crystal; symmetry; method; plasma frequency [eV]; rms Fermi velocity [×10⁵ m/s]; resistivity times mean free path [×10⁻¹⁶ Ω m²]; lowest plasma frequency [eV]; highest plasma frequency [eV]; resistivity times mean free path along best axis [×10⁻¹⁶ Ω m²]
CuCrHfS4; P21/m; r²SCAN; 1.31; 2.30; 73.3; 0.37; 1.66; 49.6
La3Cu3Al; Cmcm; r²SCAN; 2.49; 2.49; 22.0; 2.22; 2.77; 18.7